Calculations on the (010) LaRh2Zn5 surface (Immm, #71) (11.2 Å film) with HSEsol yield a workfunction of 3.94 eV.
With HISS, we obtain for the (100) Sc2RuZn4 surface (P4/nmm, #129) (10.0 Å film) a workfunction of 4.06 eV.
Calculations on the (110) TiPt2Al surface (P4/mmm, #123) (6.0 Å film) with GGA-PBEsol yield a workfunction of 4.62 eV.
Calculations on a (010)-oriented surface of silver(II,III) oxide (Ag3O4) (P2_1/c, #14) (4.6 Å film) with GGA-PBEsol yield a workfunction of 6.35 eV.
With BEEF-vdW, we obtain for the (010) surface of Ti2Ru (Cmcm) (13.2 Å film) a workfunction of 4.53 eV.
With GGA-PBEsol, we obtain for the (100) PrCoGe surface (P4/nmm, #129) (6.1 Å film) a workfunction of 2.98 eV.
Calculations on the (001) surface of YNi2Zn4 (P42/mnm) (4.0 Å film) with LDA yield a workfunction of 4.02 eV.
Calculations on a (001) film of SrZn (about 12 Å thick, with Hg for the outermost Zn) with optPBE-vdW yield a workfunction of 3.02 eV.